Simulation summary

crystal & system & theory & remark & core-level Ir 4f7/2 binding-energy shift (relative to Ir bonded to 9 C in gaseous Ir(EtCp)(cod), after adding the adsorbate-free surface's work function) [eV] \\
\hline
bare Ir(111) & Ir atom (bonded to 5 C, and to 3 Ir of the surface) of intact adsorbed (1,5-cyclooctadiene)(ethylcyclopentadienyl)iridium, coverage 0.63 per nm² & PBEsol ΔSCF on r²SCAN+rVV10 geometries & not checked against measurements; partly dissociated, with a bond stretched by over 18%; less sure for a transition metal in a compound & -0.07 \\